Computed values

formula	functional	shortest In-C bond length (center to ligand) [Å]	longest In-C bond length, centre to ligand [Å]	intrinsic atomic orbital partial charge on the central indium [e]	atoms-in-molecules (AIM) charge of the central In atom [e]
gaseous InCpMe2	PBE0-D3(BJ)	2.137	3.315	1.00	1.25